Calculated properties

Calculations on Al3GaN3As [Cm, monoclinic] with r2SCAN meta-GGA yield a density of states N(E) averaged over approximately EF ± 0.4 eV of 0.031 states/eV per atom, a highest zone-center phonon frequency of the computed cell of 617.5 cm-1 and a ΔE_mix vs. Cm Ga4N3As and Cm Al4N3As of -33.61 meV per atom.
Calculations on C6Br4O6Ru2 [C2/m, monoclinic] (pressure: 1 GPa) with rVV10 yield a calculated lowest direct bandgap of 2.062 eV.